Calculated properties

Hf3Nb2Ge3C [P63/mcm] by r²SCAN+rVV10 => magnetic moment 0.00 μB per atom
Ba2ClInO3 [P4/nmm] by r²SCAN with independent particles and G0W0's gap, at 285 nm => birefringence at 285 nm, if that lies below the direct gap 0.013, refractive index at 285 nm, if that lies below the direct gap 2.11
HNi5Th [P3m1] by r²SCAN => lowest optical vibration 64 cm⁻¹, highest vibration at Γ, without the longitudinal shift 1412 cm⁻¹, frequency of H in step with its own copies 1327 cm⁻¹
BeLiO4P [Pna21] by r²SCAN+rVV10 => static dielectric constant 5.3
LaPt3Al2 [P6/mmm] by r²SCAN => lowest optical vibration at Γ 18 cm⁻¹, highest vibration at Γ, without the longitudinal shift 371 cm⁻¹
Ca2Cu2Ga [Immm] by r²SCAN => phonon-limited resistivity at 300 K 19.4 μΩ cm
Th2Zn [I4/mcm] by r²SCAN => magnetic moment 0.00 μB per atom
Br6LiRb2Y [I4/m] by r²SCAN => calculated band gap 4.74 eV
CsO6TaTe [Imma], temperature: 300 by Boltzmann equation in PET-MAD, on a structure that the potential relaxed and DFT didn't => mean lattice thermal conductivity at 300 K by the Boltzmann equation in a learned potential 5.28 W/(m K), lattice thermal conductivity in its best direction at 300 K by the Boltzmann equation in a learned potential 5.79 W/(m K), lattice thermal conductivity in its worst direction at 300 K by the Boltzmann equation in a learned potential 4.36 W/(m K), ratio of the best direction's lattice thermal conductivity to the worst's at 300 K by the Boltzmann equation in a learned potential 1.33, mean lattice thermal conductivity with one isotope of each element at 300 K by the Boltzmann equation in a learned potential 5.30 W/(m K), mean width of the phonons, as a share of their frequency, at 300 K by the Boltzmann equation in a learned potential 1.5 %
K2NiF4-type O4Sr2Zr by r²SCAN => formation energy -3.39 eV per atom
AlCuI4 [P-43m] by r²SCAN+rVV10 => magnetic moment 0.00 μB per atom
F6Hg3Ta [P-31m] by r²SCAN+rVV10 => formation energy -2.43 eV per atom
Li2PdSb [P63/mmc] by r²SCAN => density 5.30 g/cm³, energy above competing phases 94 meV/atom, cohesive energy 3.05 eV/atom, states at Fermi level 0.50 per eV per atom
Li2O3V [Cmcm] by r²SCAN+U (remark: the magnetic order is undecided) => magnetic moment 0.00 μB per atom
Na2BaAg2Se3 [P-4m2] by r²SCAN+rVV10 => formation energy -1.06 eV per atom
CsF4Lu [Cmcm] by r²SCAN => electronic permittivity 2.08, lowest optical vibration at Γ 9 cm⁻¹, highest vibration at Γ, with the longitudinal shift 527 cm⁻¹